1. amorphous In-Ga-Zn-O (In:Ga:Zn = 5:1:6), O atom (bonded to 1 In and 3 Zn; 2.68 Å from the defect) at an O vacancy holding two H (charge +2; as one H on metal and a hydroxyl; the missing O was bonded to 1 In and 3 Zn; nearest metals Zn at 1.8 Å, In at 2.0 Å, Zn at 2.4 Å, Zn at 2.4 Å and In at 3.6 Å): HSE06 on r²SCAN geometries (remark: such values missed their lab check; a learned potential made the glass; includes a lasting rearrangement of the glass) ¹⁷O C_Q 2.36 MHz
2. formation of N* and Si* from SiN* on a NiSi(111) slab whose termination exposes both Ni and Si atoms: rev-vdW-DF2 (remark: this method missed its lab check) activation barrier relative to the adsorbed reactant 0.83 eV
3. substitutional Sn on the Ta site in amorphous Ru$_{37}$Ta$_{37}$N$_{26}$, mean value over the sites sampled: PBEsol on r²SCAN geometries (remark: not checked against measurements; a learned potential made the glass; some hops differ from the host atom's; only 1 site gave a value; sites were chosen for an easy hop of the host's atom) defect-pair binding energy with a neighbouring V_Ta (positive: attractive, negative: repulsive) 0.14 eV, vacancy-assisted diffusion activation energy measured from the Ta self-diffusion value (difference of migration barriers, less the binding to the vacancy) -0.88 eV
4. gas-phase dissociative electron attachment e⁻ + Ni(MeCp)F → Ni(MeCp)⁻ + F: PBE0-D3(BJ)//ωB97X-D3(BJ) (remark: not checked against measurements; a ground state's spin is unsure) thermochemical threshold at 0 K 4.48 eV
5. OH on Se's site in free-standing monolayer PdSe2 (pentagonal): DFT-HSE06 (remark: a hybrid suits the metal reservoir poorly; not checked against measurements) formation energy when neutral (from O2 gas, H2 gas and solid Se) -0.10 eV
6. Mo (Im$\bar{3}$m), hydrogen hopping between interstitial positions, tunneling neglected, 1 bar H$_2$, assuming a dilute solution and no compound formation: r²SCAN + harmonic transition-state theory (remark: this method missed its lab check on activation energies) base-10 logarithm of the permeability in atoms per meter per second at 100 °C 8.1, base-10 logarithm of the permeability in atoms per meter per second at 400 °C 13.0, base-10 logarithm of the permeability in atoms per meter per second at 800 °C 15.3
7. gas-phase reaction Ru(C2H5)Cp(CO)2 + cyclo[NHSiH2NHSiH2] → Ru(NHSiH2NHSiH2CH2CH3)Cp(CO)2, second reactant: a molecular model of a silazane ring of two Si; surface modeled: silicon nitride: PBE0-D3(BJ)//ωB97X-D3(BJ) (remark: not checked against measurements; a structure keeps a stray imaginary mode) activation enthalpy at 298 K relative to the separated reactants on the singlet surface 193.0 kJ/mol
8. the gas-phase ligand exchange Zn(C2H5)2 + Al(CH3)3 → Zn(C2H5)(CH3) + Al(C2H5)(CH3)2: PW6B95-D3(BJ) on a saddle from the learned potential OrbMol-v2 (remark: not checked against measurements; DFT didn't confirm this saddle) electronic energy of the singlet transition state relative to the separated reactants -55.4 kJ/mol
9. 2H-AlN, interstitial nitrogen (N$_\text{i}$), charge -2, spin 1/2, about Cs symmetry, nucleus: N with 3 Al at 1.77 to 1.92 Å, part of the defect, 2.08 Å from the atom with the most spin: PBEsol on HSE06 geometries (remark: this charge is never the stable one) ¹⁴N isotropic hyperfine coupling constant 32.9 MHz, nitrogen-14 anisotropic hyperfine parameter (A∥ − a)/2 17.6 MHz, ¹⁴N nuclear quadrupole coupling constant 3.46 MHz, Voronoi atomic spin population ρ 0.363 electrons
10. InGaZnO$_4$ in a low-density amorphous state at 5.24 g/cm³, In atom (bonded to 5 O; 3.56 Å from the defect) at an O vacancy holding one H (charge -1; as H on metal; the missing O was bonded to 2 In and 1 Zn; nearest metals In at 1.6 Å, In at 1.8 Å, Zn at 2.2 Å, Zn at 2.6 Å and In at 3.4 Å): DFT-r2SCAN (remark: such values missed their lab check, which had only other elements; a learned potential made the glass; metals trap two of the electrons, and in HSE06 such forms are almost never as stable as charge +1) ¹¹⁵In quadrupolar coupling constant C_Q -398 MHz, electric field gradient asymmetry parameter 0.40
11. gas-phase reaction GaMe2(OSiH3) → GaMe2 + OSiH3: PBE0-D3(BJ) Ga-O bond length to the leaving ligand in the reactant 1.798 Å, total Wiberg-Mayer bond order to the dissociating ligand 0.79, relaxed bond force constant k$_{relaxed}$ for the bond that dissociates 323 N/m, total Bader charge of the departing ligand in the reactant complex -0.71 e, vertical bond dissociation energy, electronic energy only 486 kJ/mol
12. hydroxylated monoclinic HfO2(001), with 7.6 bridging OH per nm², after replacing 3.8 OH per nm² by Br, 1.05 nm² cell: r²SCAN+rVV10 (remark: from a provisional projection) average Br–Hf ICOHP of added Br bonded to 1 Hf -3.51 eV, mean Br-Hf bond order (ICOBI) for added Br bonded to 1 Hf 0.64